Computed values

Calculations on trigonal HgPdTeO$_{6}$ (space group No. 163) with r²SCAN+rVV10 yield a shear modulus of 38 GPa and a Young's modulus of 103 GPa.
Calculations on a (10-12) slab of hexagonal MnAl$_{2}$Si (space group No. 194) with r²SCAN yield a surface energy of 1.50 J/m2.
Calculations on orthorhombic Tl$_{2}$S$_{3}$ (space group No. 36) with r²SCAN+rVV10 yield a density of 6.44 g/cm³, an energy above competing phases of 14 meV/atom and a cohesive energy of 3.04 eV/atom.
In experiments on AlAsO4 (P3121), the formation enthalpy is -1431.1 kJ/mol (298.15 K). Calculations on tetragonal AlAsO$_{4}$ (space group No. 82) with the RPA on formation and cohesion (on r²SCAN's orbitals) yield a cohesive energy by the RPA of 4.92 eV per atom and a formation energy by the RPA of -2.27 eV per atom.
With r²SCAN linear response, we obtain for CaMnC (space group P4/nmm) (transition: Néel) a Curie-Weiss temperature by linear response of 955 K.
With r²SCAN, we obtain for rhombohedral Mg$_{3}$Ga$_{2}$Se$_{6}$ (space group No. 146) a shear modulus of 17 GPa and a Young's modulus of 45 GPa.
Calculations on triclinic CeHf$_{7}$O$_{16}$ (space group No. 1) with r²SCAN yield a shear modulus of 104.8 GPa and a Young's modulus of 270 GPa.
With r²SCAN, we obtain for tetragonal Na$_{2}$HgSe$_{2}$ (space group No. 139) a density of 4.56 g/cm³, an energy above competing phases of 31 meV/atom and a cohesive energy of 2.41 eV/atom.
With PBEsol+DMFT at 600 K with a fixed double counting, we obtain for orthorhombic ordered Zr$_{0.25}$Ti$_{0.75}$N (space group No. 65) a magnetic ions' share of the states at the poorer edge of the gap by DMFT, taken as 0 if there is no gap or a wide band sets it of 0.00 %.
Calculations on rhombohedral Ca$_{5}$Y$_{3}$S$_{8}$ (space group No. 166) with r²SCAN+rVV10 yield a volume of 21.9 Å³/atom.
With HSE06, we obtain for Ba3Sc2S6 (space group I4/mmm) a calculated least direct gap of 1.96 eV.
Calculations on a (110) slab of A15 Nb$_{3}$Ge with r²SCAN yield a surface energy of 2.05 J/m2.
Calculations on chalcopyrite BeSnAs$_{2}$ with r²SCAN+rVV10 yield a volume of 22.0 Å³/atom.
With r²SCAN, we obtain for a (001) slab of tetragonal NdTh$_{8}$ (space group No. 139) a work function of 3.32 eV.
With r²SCAN, we obtain for orthorhombic HfMnAl (space group No. 63) a volume of 16.6 Å³/atom.
With r²SCAN, we obtain for hexagonal Ta$_{3}$GaC$_{2}$ (space group No. 194) a shear modulus of 160 GPa and a Young's modulus of 394 GPa.
With r²SCAN+U, we obtain for triclinic V$_{2}$Si$_{2}$O$_{7}$ (space group No. 2) a formation energy of -2.81 eV/atom.
Calculations on hexagonal UPt$_{3}$ with r²SCAN yield a shear modulus of 42 GPa and a Young's modulus of 119 GPa.
Calculations on Lu3Co11B4 (space group P6/mmm) with r²SCAN yield a volume of 11.5 Å³/atom.
In the lab, Na2S (Fm-3m) shows a formation enthalpy of -372 kJ/mol (cubic, 298 K). With r²SCAN+rVV10, we obtain for cubic Na$_{2}$S a formation energy of -1.27 eV/atom.
Calculations on SrNb4O6 (space group P4/mmm) with PBEsol+DMFT at 600 K, paramagnetic yield a mass enhancement by DMFT of 1.12, an electronic heat capacity coefficient γ by DMFT, per formula unit of 8.4 mJ/(mol K²), an instantaneous local moment by DMFT of 1.575 μB, a lasting local moment by DMFT of 0.10 μB and a paramagnet's gap by DMFT of 0.0 eV.
Calculations on TiMo3B4 (space group Amm2) with r²SCAN yield a shear modulus of 207 GPa and a Young's modulus of 505 GPa.
With HSE06, we obtain for Li3TeSe3Cl (space group R3m) a calculated least direct gap of 2.75 eV.
Calculations on CoSeS (space group P213) with the RPA on formation and cohesion (on r²SCAN's orbitals) (remark: from ferromagnetic hcp Co) yield a formation energy by the RPA of -0.35 eV per atom.